Simulation summary

Formula	Symmetry	Functional	Remark	Result
monoclinic MnPt<sub>4</sub>	C2/m	DFT-r2SCAN	metallic, and in good metals electrons carry most of the heat	K/μ 2.71; longitudinal wave speed c<sub>L</sub> 4.35 km/s; shear sound velocity 2.16 km/s; mean sound velocity v<sub>m</sub> 2.43 km/s; characteristic Debye temperature Θ 292 K; minimum lattice thermal conductivity κ<sub>min</sub> 0.79 W/(m K)
monoclinic ordered RhSn<sub>0.75</sub>Ge<sub>0.25</sub>	Pm	DFT-r2SCAN	-	density of states at the Fermi energy including spin-orbit interaction 0.39 per eV per atom
tetragonal MgCrRh<sub>4</sub>Ga<sub>2</sub>	P4/mmm	DFT-r2SCAN	metallic, and in good metals electrons carry most of the heat	K/μ 1.97; longitudinal wave speed c<sub>L</sub> 5.79 km/s; shear sound velocity 3.19 km/s; mean sound velocity v<sub>m</sub> 3.55 km/s; characteristic Debye temperature Θ 442 K; minimum lattice thermal conductivity κ<sub>min</sub> 1.2 W/(m K)
monoclinic TlAlP<sub>2</sub>S<sub>7</sub>	C2	r2SCAN + SOC	-	SOC-induced valence-band spin splitting 0.00 meV; linear-in-k valence-band spin-splitting parameter 0.08 eV Å; conduction-band spin splitting 40 meV; spin-splitting strength α in the conduction band 0.42 eV Å